Within r2SCAN+rVV10, hydroxylated rutile SnO2(110), with 4.7 terminal OH and 4.7 bridging OH per nm², after replacing 2.3 OH per nm² by Cl (periodic surface cell, 1.29 nm² in area) (remark: from a provisional projection; sensitive to the slab's thickness) is found to have a Cl-Sn ICOHP (avg.), added Cl attached to 1 Sn of -4.83 eV and a ⟨ICOBI⟩(Cl–Sn), added Cl, CN_Sn = 1 of 0.64. Within HSE06-D3(BJ)//r2SCAN+rVV10, the reaction AlI2* + F* → Al vacancy + AlFI2(g) at a top Al atom (originally bonded to 3 F and 3 O) on surface-fluorinated α-Al2O3(0001), 10.2 F nm⁻² (surface: rebuilt, cell area: 1.37 nm²) (remark: not checked against measurements; a state may be metastable; the starting site has a lower form; the surface has many rebuilt forms, and lower ones may exist) is found to have an etch product desorption energy of 4.87 eV. Within DFT-PBEsol, BaIrGe3 (space group I4mm, tetragonal) (at the r2SCAN equilibrium geometry) is found to have a ⟨vF⟩ of 6.20 ×10⁵ m/s. gaseous CHF2CH2 (name: 2,2-difluoroethyl radical) was studied in binary-encounter-Bethe (BEB) theory on Hartree-Fock orbitals with an ωB97M-V threshold (remark: not checked against measurements), where its total electron ionization cross section at 100 eV equals 6.10 Å², its total electron ionization cross section at 200 eV equals 5.39 Å², its total electron ionization cross section at 500 eV equals 3.45 Å² and its total electron ionization cross section at 1000 eV equals 2.17 Å². The ligand transfer F* + Al(CH3)3 → CH3* + AlF(CH3)2, which hands CH3 to a top Ga atom (originally bonded to 3 F and 2 O; already with 2 CH3 in place of as many F; already 2.8 Å from its original site) on (010) surface of fluorinated β-Ga2O3, 11.6 F atoms/nm² (periodic surface cell, 1.37 nm² in area) was studied in rev-vdW-DF2//r2SCAN+rVV10 (remark: r2SCAN+rVV10 missed its lab check on barriers; a barrierless path may exist; a higher saddle may lie on the way; a lower path may exist; a surface atom is also pulled from its site; the surface is metastable, as it has a lower form), where its activation barrier relative to the adsorbed state equals 0.93 eV, its TS energy relative to separated reactants equals -0.23 eV and its reverse activation energy from the adsorbed products equals 1.01 eV. An S atom (bonded to H and C, and to 2 Ru of the surface) of intact adsorbed BuSH on bare RuAl(110) (coverage 1.00 per nm²) was studied in PBEsol ΔSCF on r2SCAN+rVV10 geometries (remark: its lab check passed, but had no case like this; at best metastable, as a reacted form is lower), where its S 2p3/2 binding energy (referenced to the Fermi level, calibrated to one measured line) equals 164.11 eV. Within r2SCAN + Landauer transport, zinc at the Σ17 (530) symmetric grain boundary with tilt axis [001] in body-centred cubic molybdenum (occupying Mo lattice sites, 3.46 solutes per nm²) (remark: this method missed its lab check on pure metals' clean boundaries; may not be converged) is found to have a solute-induced increase in specific grain boundary resistance of 0.009 fΩ m², a RA of 0.870 fΩ m², a mean probability of electron backscattering at the interface of 51.0 % and an area-normalized Landauer conductance of 0.5868 ×10¹⁵ S/m². Bis(2,4-dimethylpentadienyl)ruthenium adsorbed on a full inhibitor layer of acetylacetone (enol) (bound by Hacac + NH2* → C5H7O2* + NH3; 3.4 per nm²) on a-Si3N4 with 4.3 NH2/nm² and 4.3 NH/nm² (1.16 nm² surface unit cell, gas-phase pressure of 10 Pa) was studied in transition-state theory on HSE06-D3(BJ)//r2SCAN+rVV10 (remark: not checked against measurements; one patch of a glass that a learned potential made; the slab has a lower form; with estimated vibrations), where its log10 of the equilibrium fractional coverage of the molecular (non-dissociated) precursor state at 250 °C, ignoring its reactions equals -9.0. Within rev-vdW-DF2, As on S's site in free-standing monolayer 2H-MoS2 (remark: a lower bound, as the guest's own compounds aren't counted; not checked against measurements) is found to have a formation energy of the neutral defect (Mo-rich, As from solid As) of 0.82 eV and a formation energy of the neutral defect (S-rich, As from solid As) of 2.16 eV. A substitutional Mo impurity at the Ba site (Mo_Ba) in tetragonal BTO (at the chemical-potential limit giving the lowest formation energy, Δμ(Mo) = 0 eV, Δμ(Ba) = -3.59 eV (elemental references)) was studied in r2SCAN with HSE06 band edges (remark: the perfect host is probably unstable at 0 K; not checked against measurements), where its E_form at the VBM (q = +4) equals -7.02 eV, its E_form at the VBM (q = +3) equals -5.12 eV, its E_form at the VBM (q = +2) equals -3.12 eV and its E_form (EF at midgap) equals -0.41 eV. Within r2SCAN + Boltzmann transport with a constant mean free path, Na3Pt4Ge4 (space group I-43m) (r2SCAN structure) (remark: this method missed its lab check) is found to have a Hall carrier density at 295 K from the absolute value of the average Hall coefficient of 2.67 ×10²² cm⁻³ and a Hall mobility per nanometre of carrier mean free path (T = 295 K) of 0.948 cm²/Vs. A substitutional Ti impurity at the In site complexed with an In vacancy defect (Ti_In–Vac_In) in cubic indium(III) oxide (charge -1, spin 1/2, on the In site with 6 O at a mean 2.18 Å and the In site with 6 O at a mean 2.19 Å, about C1 symmetry, nucleus: In with 6 O at 2.10 to 2.27 Å, 2.27 Å from the atom with the most spin) was studied in PBEsol on HSE06 geometries (remark: this charge is never the stable one), where its quadrupolar coupling constant CQ of ¹¹⁵In equals -97.3 MHz and its site spin magnetisation (Voronoi-cell integration) equals -0.006 electrons.